Calculated properties

Formula; Space group; Case; Method; Remark; Surface energy [J/m2]
Ga5Mn2; P4/mbm, tetragonal; (100) surface plane, 8.7 Å film; SevenNet-l3i5 (machine-learned potential); -; 0.73
Mg2La3In; P4/mmm; (110) surface, 8.3 Å film; DFT-r2SCAN; -; 0.81
ZnPt2MgSr; I-4m2, tetragonal; (100) surface plane, 4.2 Å film; DFT (LDA); doubtful: it includes the strain energy of another functional's geometry; 1.31
ordered PbS0.5Se0.5; P4/nmm, tetragonal; (001) surface plane, 12.3 Å film; DFT-PBEsol; -; 0.21
SnIrHf; F-43m, cubic; (110) surface plane, 8.9 Å film; DFT-HSE06; doubtful: it includes the strain energy of another functional's geometry; 1.66
MnFe2CoPt2; P4mm; (110) surface, 3.7 Å film; MACE-MPA-0 (machine-learned potential); -; 1.98
Hf2Sb; I4/mmm, tetragonal; (001) surface plane, 14.2 Å film; r2SCAN+rVV10; doubtful: it includes the strain energy of another functional's geometry; 2.73
Zn2CaRb2Se4; C2/m, monoclinic; (010) surface plane, 6.2 Å film; r2SCAN+rVV10; -; 0.69
Cs2NbSeCl5; I4mm; (100) surface, 14.6 Å film; DFT-HSE06; -; 0.07
Zn3Ag3Mg; P63/m, hexagonal; (10-10) surface plane, 13.0 Å film; PET-MAD-S 1.6 (machine-learned potential); -; 1.02
monoclinic lanthanum orthotantalate; -; (001) surface plane, 3.8 Å film; DFT-PBEsol; -; 0.79
In2Ag2Au3; P-1, triclinic; (001) surface plane, 6.6 Å film; MS-B86bl; doubtful: it includes the strain energy of another functional's geometry; 0.76